{"compound": "W on Ga's site with added H near the interface of amorphous HfO2 on amorphous InGa3Zn2O8", "system": "5.8 Å into the amorphous InGa3Zn2O8 from interface 1", "method": "TASK", "remark": "one site in one model; shallow levels aren't counted; includes a wider rearrangement of the stack", "stable charge with the Fermi level at the VBM of amorphous InGa3Zn2O8 [e]": 4, "stable charge with the Fermi level at the CBM of amorphous InGa3Zn2O8 [e]": 3}
{"compound": "interstitial O atom in the vicinity of the a-Al2O3/a-InGa3Zn2O8 interface", "system": "0.9 Å into the amorphous InGa3Zn2O8 from interface 2, bonded to 1 Al + 1 In + 1 O at charge +2, bonded to 1 Ga + 1 In + 1 Zn at charge -2", "method": "HISS", "remark": "one site in one model; shallow levels aren't counted; includes a wider rearrangement of the stack; the defect moves or rebonds away from this site; its depth differs with its charge", "stable charge with the Fermi level at the VBM of amorphous InGa3Zn2O8 [e]": 2, "stable charge with the Fermi level at the CBM of amorphous InGa3Zn2O8 [e]": -2}